Simulation summary

Crystal	Space group	Case	Method	Remark	Result
hexagonal Co1 Ru2	P6̄m2	(112̄0) surface plane, 5.3 Å thick film	r2SCAN	doubtful	surface energy σ 2.92 J/m²
monoclinic Ba2 La1 O6 Sb1	C2/m	point defect F_O (4-fold site), substituted fraction x = 1/24	r2SCAN	-	lattice parameter a 10.63 Å; cell parameter along the b axis 6.176 Å; c-axis length 6.138 Å; relative variation of the volume per atom 1.672 %
tetragonal As1 Cr2	P4/nmm	(100) surface plane, 7.0 Å thick film	MS0	doubtful	electronic DOS in a window of about ±0.2 eV centered on the Fermi energy 0.524 states/eV per atom; DOS spin polarization near EF 14.48 %; maximum spin magnetic moment on a single atom 3.518 μ_B
tetragonal Au1 Pd1 Sn1	I4mm	(110) surface plane, 10.0 Å thick film	LDA	doubtful: it includes the strain energy of another functional's geometry	surface energy σ 0.76 J/m²
RaAg2SiSe4	I222	(001) surface, 8.4 Å film	PBEsol	-	ionization potential 5.06 eV
orthorhombic Au2 Ba1 Ca2	Cmc2₁	(010) surface plane, 14.6 Å thick film	PBEsol	-	work function φ 2.69 eV
tetragonal Al2 As1 P1	P4/mmm	-	r2SCAN	-	volume 17.1 Å³/atom
TaPtAl	F-43m	neutral Al vacancy, 24-atom cell, from the pure elements	HSE06	doubtful: it includes the strain energy of another functional's geometry	formation enthalpy 4.89 eV
tetragonal Cu4 Ga2 Hf1 Mn1	P4/mmm	-	r2SCAN	-	net magnetization 0.51 Bohr magnetons per atom
tetragonal S3 Sc4 Si1	I4/mmm	point defect P_S (site 1 of 2), substituted fraction x = 1/12	r²SCAN+SOC	doubtful: it includes the strain energy of another functional's geometry	energy of substitution 0.85 eV
hexagonal P1 Pd1 Sm1	P6₃/mmc	-	PBEsol	-	electronic DOS in a window of about ±0.4 eV centered on the Fermi energy 2.488 states/eV per atom; DOS spin polarization near EF 89.19 %; maximum spin magnetic moment on a single atom 5.462 μ_B
Cd3Zn2S3Te2	Cm	(010) surface, 6.3 Å film	HSE06	-	calculated bandgap 2.66 eV